First-principles data

According to DFT (PBEsol), Hg₄CdSe₂Te₃ (Imm2) has a Voigt–Reuss–Hill shear modulus of 14.10 GPa, a polycrystalline Young's modulus (Hill) of 38.34 GPa, a Poisson's ratio νH in the Hill approximation of 0.359, a polycrystalline longitudinal sound velocity of 2.923 km/s, a speed of sound (shear waves, polycrystal) of 1.370 km/s and a Debye temperature (elastic) of 144.4 K.

According to PET-OMAD-S (machine-learned potential), TaZrB₄ (P6/mmm) (remark: without LO-TO splitting) has a highest-frequency Γ mode without LO–TO splitting of 756 cm^-1.